When Mg3ZnS4 (magnesium zinc sulfide) (P-43m, no. 215) (temperature: 600) is calculated with r²SCAN, the max. principal κL (600 K, BTE, r2SCAN) is 7.98 W/m-K, the average LTC at 600 K excluding isotope scattering, from r2SCAN Boltzmann transport calculations is 8.14 W/m-K, the 4-phonon to total scattering rate ratio for heat-carrying modes (phonon BTE, r2SCAN, 600 K) is 17.5 %, the r2SCAN BTE mean free path Λ50 at 50% thermal conductivity accumulation at 600 K is 29.9 nm, the κph,a (600 K, r2SCAN BTE) is 7.98 W/m-K and the κL along b at 600 K (r2SCAN, phonon BTE) is 7.98 W/m-K.
When Sc3AlO6 (scandium aluminum oxide) (R-3, no. 148) is calculated with r²SCAN, the max. principal κL (600 K, BTE, r2SCAN) is 8.52 W/m-K.
We ran r²SCAN on SrBe3O4 (strontium beryllium oxide) (P-62c, no. 190) and found that its max. principal κL (600 K, BTE, r2SCAN) is 5.69 W/m-K.
We ran r²SCAN on YVO4 (I41/amd) and found that its max. principal κL (600 K, BTE, r2SCAN) is 5.49 W/m-K.